Computed values

Task: estimate the PBE result for Cd3B2Sn3C2 (P-6m2) (remark: doubtful).
Answer: length of lattice vector c 14.15 Å

Task: estimate the GFN1-xTB (tight binding) result for ordered In0.5Al0.5P (P-4m2) (ε_[001] = +0.8%, uniaxial).
Answer: elastic strain energy 0.245 meV/atom and uniaxial tensile stress (negative in compression) 0.413 GPa

Task: estimate the PBE+U result for Ca2WVO6 (P2_1/c).
Answer: volume 12.3 Å3/atom

Task: estimate the GW (G0W0 from PBE) result for CdI2-type magnesium diiodide.
Answer: calculated lowest direct band-gap energy E_dir 5.452 eV

Q: What does PBE give for Sn2GaTaO6 (P4/mmm)?
A: The volume is 12.8 Å3/atom.

Task: estimate the PBEsol result for CrWN2 (P-6m2) (-1% (0001) biaxial strain).
Answer: calculated bandgap 0.00 eV

Task: estimate the PBEsol result for NiSbS4 (P2/m).
Answer: mean first-shell distance ⟨R⟩ for the S site 2.309 Å

Task: estimate the PET-MAD-S 1.6 (machine-learned potential) result for ordered Mg0.25Zn0.75O (P3m1) (+1.5% (0001) biaxial strain).
Answer: elastic strain energy 3.485 meV/atom and ⟨σ∥⟩ (tension positive) 3.091 GPa